PBE predicts that the (11-20) surface plane of wurtzite copper(I) chloride (space group P6_3mc) (7.6 Å film) has a mean nearest-neighbor separation of 2.267 Å, a slab thickness between the outermost nuclei of 5.997 Å and a shortest interatomic distance of 2.234 Å.